gaseous GaH3, name: gallium trihydride | binary-encounter-Bethe (BEB) theory on Hartree-Fock orbitals with an ωB97M-V threshold (remark: not checked against measurements) | peak total electron-impact ionization cross section 4.51 Å² | electron energy at the peak of the ionization cross section 66 eV
a-InGaZnO4 (cooling rate 3 K/ps), O atom (of a hydroxyl; neighbours Ga at 1.86 Å (which has 4 O), Zn at 1.95 Å (2 O); H at 0.993 Å; 0.99 Å from the defect) at interstitial H (charge -1; as a hydroxyl; nearest metals Ga at 2.4 Å, Zn at 2.5 Å, Ga at 2.5 Å, Zn at 2.7 Å and Zn at 2.8 Å) | r2SCAN ΔSCF (remark: a learned potential made the glass; it may ionize in a larger cell; metals trap two of the electrons, and in HSE06 such forms are almost never as stable as charge +1; includes a lasting rearrangement of the glass; without the cell's charged background, about 0.2 eV higher per unit of positive charge) | core-level O 1s binding-energy shift (relative to its element's mean in the defect-free film) 0.61 eV
polar Pca2₁ Hf0.5Zr0.5O2 containing B on 6.25% of cation sites together with compensating O-site vacancies on 1.56% of O sites, stress-free, one quasi-random Hf15Zr15B2O63 cell, lowest unconstrained path found for polarization reversal in 32 formula units | r2SCAN+rVV10 | volume per cation site (at the transition state) 33.71 Å³ | calculated band gap (at the transition state) 4.27 eV
Er-doped, O-deficient tetragonal ZrO2 (P42/nmc) with Er on 18.8% of cation sites and compensating vacancies on 4.69% of O sites, stress-free, one quasi-random Zr26Er6O61 cell | r2SCAN+rVV10 (remark: nearer to cubic than to tetragonal) | density 6.659 g/cm³ | effective polar phonon frequency 248 cm-1
amorphous In-Zn oxide (In:Zn = 1:3), Zn atom (bonded to 4 O; 3.70 Å from the defect) at an O vacancy (charge 0; the missing O was bonded to 2 In and 1 Zn; nearest metals Zn at 1.6 Å, In at 1.9 Å, In at 2.3 Å, Zn at 2.7 Å and Zn at 3.1 Å) | LAK on r2SCAN geometries (remark: such values missed their lab check; a learned potential made the glass; it may ionize in a larger cell; the sign means little, as η is near 1) | quadrupole coupling C_Q of ⁶⁷Zn 14.2 MHz
pristine RuAl(110), C atom (in C5MoO5; bonded to O and Mo; one of 2 alike) of reacted Mo(CO)6 (split into C5MoO5 (on Al and Ru) and CO (on Al and Ru)), coverage 1.00 per nm² | PBEsol ΔSCF on r2SCAN+rVV10 geometries (remark: its lab check passed, but had no case like this; other products may be lower) | core-level C 1s binding energy (from the Fermi level, calibrated to one measured line) 285.78 eV
reaction C2F5CH2OH(g) + e⁻ → CF3CFCH2OH⁻(g) + F(g), parent molecule: 2,2,3,3,3-pentafluoro-1-propanol | ωB97M-V//ωB97X-D3(BJ) (remark: not checked against measurements) | thermochemical threshold energy at 0 K 3.16 eV
the gas-phase reaction Ag(tfac) → Ag + tfac, tfac: trifluoroacetylacetonato | PBE0-D3(BJ) | Ag-O distance to the leaving ligand in the reactant 2.186 Å | total Wiberg-Mayer bond order to the leaving ligand 0.46 | Bader charge on the leaving ligand in the reactant -0.73 e | electronic dissociation energy to unrelaxed fragments 296 kJ/mol
titanium disilicide [Fddd, orthorhombic], Pt(i) | optB86b-vdW on r2SCAN geometries (remark: not checked against measurements) | solution energy (against bulk Pt) 1.52 eV
aluminium nitride [P63mc, hexagonal], cleavage through a sheet of Ga on Al sites in the (10-10) plane, wurtzite structure, 1.62 Ga per nm² or 1 per 4 primitive cells of the plane, neutral cell, cut between atomic planes 1.79 Å apart, with Al and N outermost on both sides | r2SCAN | rigid separation energy (at a rigid opening of 0.25 Å) 0.574 J/m² | rigid separation energy (at a rigid opening of 0.45 Å) 1.413 J/m² | rigid separation energy (at a rigid opening of 0.65 Å) 2.279 J/m² | rigid separation energy (at a rigid opening of 0.9 Å) 3.236 J/m² | rigid separation energy (at a rigid opening of 1.4 Å) 4.559 J/m² | rigid separation energy (at a rigid opening of 2.2 Å) 5.471 J/m²
non-crystalline SiO2 with 4.1 surface OH groups per square nanometer, reaction O-H* + HfCp2Cl2 → O-Hf(C5H5)2Cl* + HCl (HfCp2Cl2 = dichlorobis(cyclopentadienyl)hafnium) at a full inhibitor layer of bis(dimethylamino)dimethylsilane (bound by SiMe2(NMe2)2 + H* → SiC4H12N* + C2H7N; 2.1 per nm²), 1.45 nm² cell, gas at 10 Pa | transition-state theory on rev-vdW-DF2//r2SCAN+rVV10 (remark: not checked against measurements; an unconfirmed saddle; one patch of a glass that a learned potential made; the slab has a lower form; with estimated vibrations) | Arrhenius activation energy of the reaction from the adsorbed state (250 °C) 1.79 eV | log10 of the rate constant of the reaction from the adsorbed state in s⁻¹ (250 °C) -6.7 | log10 of the reverse rate constant in s⁻¹ (250 °C) 11.3 | log10 of the reaction probability per collision (250 °C) -17.6
Si2N2O on Si(001), Si dangling bond (backed by three Si, a centre of the Pb family) near the interface, 0.8 Å into the Si from interface 1, total charge 0, reaction: Si• + HF → Si-F + H | HSE06 (remark: one path at one site in one model; the released atom ends up bonded, not free; an end point may not be fully relaxed; not checked against measurements) | energy of the transition state relative to the neutral dangling bond alone and HF in the gas 1.27 eV | energy of the final state relative to the neutral dangling bond alone and HF in the gas -0.57 eV | reaction energy from separated reactants to separated products 0.61 eV
alpha-Si3N4 [P31c], Li on Si's site, on the 6c site with 4 N neighbours at a mean 1.74 Å | G0W0 from r2SCAN + r2SCAN relaxation energies (remark: the host's gap may be too narrow; not converged with the cell's size; not checked against measurements) | transition level above valence band (0/-1) 1.00 eV
3C-SiC [F-43m], interstitial C, 3C polytype, charge 0, spin 1, about D2d symmetry, nucleus: C with 1 C at 1.37 Å and 2 Si at 1.78 Å, part of the defect and with the most spin, mean of 2 alike | r2SCAN on HSE06 geometries (remark: in a test radical the isotropic part was over 25% off the all-electron value) | isotropic ¹³C hyperfine coupling a 46.3 MHz | axial ¹³C hyperfine coupling b (A∥ = a + 2b) 28.9 MHz
nickel monosilicide(100) surface [Pnma, orthorhombic], outer planes as cut: Si/Si/Ni/Ni at depths of 0.0/0.7/1.6/1.7 Å, axes: 5.2 × 3.4 × 5.6 Å | rev-vdW-DF2 (remark: not checked against measurements) | surface energy (at mid-range chemical potentials) 2.29 J/m2 | surface energy (Si-poor limit) 2.45 J/m2 | surface energy (Si-rich limit) 2.14 J/m2
cluster of 2 molybdenum atoms on the ruthenium (0001) surface with a quarter monolayer of oxygen ordered (2×2) in hcp hollow sites, lowest flat-lying form | r2SCAN+rVV10 (remark: the slab's magnetism may be an artefact) | shortest Mo-Mo distance within the cluster 2.18 Å | shortest distance to a surface O atom 2.02 Å | net Bader charge on the cluster 1.20 e | net Hirshfeld spin moment on the cluster 0.0 μB | adhesion energy against the free cluster frozen in this shape (positive if bound) 5.93 eV